transition-state theory on r2SCAN+rVV10 predicts that the reaction [C4H9O3P]H* + RuO4 → [C4H9O3P]ORuO2(OH)* at a full inhibitor layer of butylphosphonic acid (bound by BuPO3H2 → PC4H10O3* + ½ H2; 5.4 per nm²) on clean (111) facet of Cu (1.48 nm² cell, gas at 10 Pa) (remark: not checked against measurements; the adsorbed precursor is ionized, so this holds only at about one per cell; with estimated vibrations) has a Arrhenius activation energy of the reaction from the adsorbed state (250 °C) of 1.11 eV, a log10 of the prefactor of the reaction from the adsorbed state in s⁻¹ (250 °C) of 11.6 and a log10 of the rate constant of the reaction from the adsorbed state in s⁻¹ (250 °C) of 0.8.